When Al on the Zn site in La2Rh4ZnGa3 in P-4m2 (substitution level 1/4) is calculated with PBEsol, the electronic density of states near the Fermi level (within about 0.4 eV) is 0.512 states/eV per atom.
We ran HSE06 on IrNi6Ag in P4/mmm and found that its calculated energy band gap is 0.0 eV.
When a neutral Se self-interstitial in MgCdZn2Se4 in Pmm2 (32-site supercell, all Δμ = 0 relative to the elemental phases) is calculated with r2SCAN+D4, the E_f is 1.6 eV.
When MoPtNi2 in I4/mmm is calculated with PBEsol, the lowest zone-centre optic mode frequency (negative when imaginary) is 154.1 1/cm.
We ran optPBE-vdW on the (10-10) surface plane of Co2Ni2Cu in P-3m1 (6.4-Å-thick slab) and found that its E_vac − EF is 4.7 eV.
When Si substituting for B in CaB2N4H16 in C2/m (1 in 6) is calculated with BEEF-vdW, the total magnetic moment per cell is 1 μ_B and the highest spin moment of any atom is 0.087 μ_B.
When Rb on the Ba site in BaTiBi3 in P6_3/mmc (substitution level 1/6) is calculated with r2SCAN+rVV10, the electronic density of states near the Fermi level (within about 0.4 eV) is 0.595 states/eV per atom.
When ordered Sr2.5Ca0.5Sn5 in Amm2 is calculated with SevenNet-0 (machine-learned potential), the average volume per atom is 32 Å3/atom.
When As substituting for Sb in SrRu4Sb12 in Im-3 (1 in 24) is calculated with PBEsol, the ΔE_sub is 0.0 eV.
We ran r2SCAN+D3(BJ)-ATM on C on the O site in Ca3SiO in Imma (substitution level 1/6) (remark: doubtful: the moment doesn't fit the electron count, so bands are partly filled on this k-mesh) and found that its total magnetic moment per cell is 0.892 μ_B and its highest spin moment of any atom is 0.546 μ_B.
We ran r²SCAN on Ru substituting for Fe (site 3 of 3) in W2Fe3Al2 in R3m (1 in 12) and found that its cell length a is 4.069 Å, its cell length c is 19.70 Å, its average bond length at the dopant site (14 nearest neighbors) is 2.688 Å and its volumetric strain based on volume per atom is 1.262 %.
When the (100) surface plane of CeOs2Si2 in I4/mmm (6.2-Å-thick slab) is calculated with PBEsol+SOC, the E_vac − EF is 4.3 eV.